Calculations on the product complex of the gas-phase ligand exchange TaH2(CH3)Cl2 + BH3 → TaH3Cl2 + BH2CH3 (singlet) with ωB97X-D3(BJ) yield a B-C internuclear distance for the bond formed in going from reactants to products of 1.57 Å and a boron-carbon bond order from Mayer analysis for the bond that the reaction forms of 1.25.